Computed values

compound  space group  case  functional  remark  result
rock-salt GaP  Fm-3m  -  DFT-LDA  -  average DOS within approximately ±0.4 eV of the Fermi level 0.463 states/eV per atom
intermetallic FeAl6  Cmcm, orthorhombic  -  r²SCAN+rVV10  -  average DOS within approximately ±0.4 eV of the Fermi level 0.306 states/eV per atom
C15 NbCr2  -  substitutional ruthenium impurity at the chromium site, 1 in every 16 substituted  DFT (PBEsol)  -  average DOS within approximately ±0.4 eV of the Fermi level 1.185 states/eV per atom
intermetallic Mo2CoAl9  P1, triclinic  neutral aluminum monovacancy (site 2 of 5), simulation box of 36 atoms  r²SCAN+rVV10  -  average DOS within approximately ±0.4 eV of the Fermi level 0.480 states/eV per atom
ScPtGa  P-62m  W substituting for Sc, 16.7% W  r2SCAN meta-GGA  -  average DOS within approximately ±0.4 eV of the Fermi level 0.457 states/eV per atom
hexagonal ZrO  P-62m  Lu substituting for Zr (6-fold site), 1 in 18  DFT (PBEsol)  -  average DOS within approximately ±0.4 eV of the Fermi level 0.110 states/eV per atom
Ca2TiPt3Si4 (calcium titanium platinum silicide)  P-4m2, tetragonal  neutral silicon monovacancy (site 1 of 3), simulation box of 40 atoms  r2SCAN meta-GGA  -  average DOS within approximately ±0.4 eV of the Fermi level 0.458 states/eV per atom
intermetallic NbIr  Pmma, orthorhombic  (001) surface plane, 4.8 Å thick film  HSE06 hybrid DFT  -  average DOS within approximately ±0.4 eV of the Fermi level 0.541 states/eV per atom
intermetallic YbCu2  P63/mmc, hexagonal  -  GAM  -  average DOS within approximately ±0.4 eV of the Fermi level 0.464 states/eV per atom
CsMnVCl6 (cesium manganese vanadium chloride)  P312, trigonal  neutral cesium self-interstitial, simulation box of 27 atoms  r²SCAN+rVV10  -  average DOS within approximately ±0.4 eV of the Fermi level 0.188 states/eV per atom; spin polarisation near the Fermi level 100 %; net magnetic moment of the simulation cell (spin only) 22 μB; maximum local spin moment 4.580 μB
LaAuSi  P-6m2  Sr substituting for La, 1 in 8  DFT (PBEsol)  -  average DOS within approximately ±0.4 eV of the Fermi level 0.662 states/eV per atom
intermetallic FePt5  C2/m, monoclinic  substitutional nickel impurity at the platinum site (site 2 of 3), 1 in every 40 substituted  DFT (PBEsol)  doubtful  average DOS within approximately ±0.4 eV of the Fermi level 1.038 states/eV per atom; spin polarisation near the Fermi level -1.00 %; net magnetic moment of the simulation cell (spin only) 0.599 μB; maximum local spin moment 3.174 μB
intermetallic La3Rh4Ga2  C2/m, monoclinic  neutral lanthanum self-interstitial, simulation box of 27 atoms  MS-B86bl  -  average DOS within approximately ±0.4 eV of the Fermi level 0.618 states/eV per atom
intermetallic PtNi3Al4  I4/mmm, tetragonal  substitutional cadmium impurity at the aluminum site, 1 in every 16 substituted  vdW-DF2  -  average DOS within approximately ±0.4 eV of the Fermi level 0.437 states/eV per atom
intermetallic Nb6Mo5Al  C2/m, monoclinic  substitutional zirconium impurity at the niobium site (next to 2 Al, 6 Mo and 6 Nb), 1 in every 12 substituted  vdW-DF-cx  -  average DOS within approximately ±0.4 eV of the Fermi level 0.685 states/eV per atom
SnSi7 (tin silicide)  P21/m, monoclinic  -  DFT (PBEsol)  -  average DOS within approximately ±0.4 eV of the Fermi level 0.148 states/eV per atom
Y7Au2Te2  Imm2  Al substituting for Au, 1 in 6  SCAN+rVV10  -  average DOS within approximately ±0.4 eV of the Fermi level 0.853 states/eV per atom
intermetallic SrCu  Pnma, orthorhombic  neutral strontium monovacancy (site 2 of 2), simulation box of 32 atoms  r²SCAN+SOC  -  average DOS within approximately ±0.4 eV of the Fermi level 0.535 states/eV per atom
La2MnRh4Ge3 (lanthanum manganese rhodium germanide)  P-4m2, tetragonal  neutral lanthanum monovacancy, simulation box of 30 atoms  r2SCAN meta-GGA  not the ground state  average DOS within approximately ±0.4 eV of the Fermi level 0.529 states/eV per atom; spin polarisation near the Fermi level -6.71 %; net magnetic moment of the simulation cell (spin only) 12.37 μB; maximum local spin moment 4.035 μB
Hf3Zr4N7 (hafnium zirconium nitride)  R3, rhombohedral  substitutional chlorine impurity at the nitrogen site (site 2 of 3), 1 in every 14 substituted  r2SCAN meta-GGA  -  average DOS within approximately ±0.4 eV of the Fermi level 0.333 states/eV per atom
intermetallic Ba2Pd3Ga4Sn  C222, orthorhombic  neutral palladium monovacancy (5-fold site), simulation box of 30 atoms  vdW-DF2  -  average DOS within approximately ±0.4 eV of the Fermi level 0.536 states/eV per atom
Ba2Au3Sn4As  P-4m2  -  r²SCAN-L  -  average DOS within approximately ±0.4 eV of the Fermi level 0.405 states/eV per atom
cubic trivanadium silicide  -  substitutional gallium impurity at the silicon site, 1 in every 8 substituted  MS-PBEl  -  average DOS within approximately ±0.4 eV of the Fermi level 1.212 states/eV per atom
TiAl3-type Pd3In  I4/mmm  -  r2SCAN meta-GGA  doubtful: the average over energy may be far from the value at the Fermi level itself, and can even change the other way  average DOS within approximately ±0.4 eV of the Fermi level 0.482 states/eV per atom
FeNi2W  P4/mmm  -  r2SCAN meta-GGA  -  average DOS within approximately ±0.4 eV of the Fermi level 0.740 states/eV per atom
Pb7Ga2  P-31m  -  HSE06 hybrid DFT  -  average DOS within approximately ±0.4 eV of the Fermi level 0.430 states/eV per atom
cubic Laves phase CeNi2  -  -  HSE12s  -  average DOS within approximately ±0.4 eV of the Fermi level 1.103 states/eV per atom
intermetallic MnAu12Ag3  P4/mmm, tetragonal  neutral manganese antisite on the gold site (site 3 of 5), simulation box of 32 atoms  OFR2  -  average DOS within approximately ±0.4 eV of the Fermi level 0.335 states/eV per atom; spin polarisation near the Fermi level -6.90 %; net magnetic moment of the simulation cell (spin only) 13.11 μB; maximum local spin moment 4.188 μB
intermetallic Ir3Co  Pmmm, orthorhombic  neutral iridium monovacancy (next to 4 Co and 8 Ir), simulation box of 32 atoms  r²SCAN+rVV10  -  average DOS within approximately ±0.4 eV of the Fermi level 1.016 states/eV per atom; spin polarisation near the Fermi level -11.75 %; net magnetic moment of the simulation cell (spin only) 16.27 μB; maximum local spin moment 2.006 μB
Ga7AlN5As3  P1, triclinic  -  WC  -  average DOS within approximately ±0.4 eV of the Fermi level 0.092 states/eV per atom
intermetallic HfTiNi4  F-43m, cubic  -  BEEF-vdW  -  average DOS within approximately ±0.4 eV of the Fermi level 1.242 states/eV per atom
Pt2S2SeTe  P2/m, monoclinic  neutral sulfur antisite on the tellurium site, simulation box of 24 atoms  HSE06 hybrid DFT  -  average DOS within approximately ±0.4 eV of the Fermi level 0.044 states/eV per atom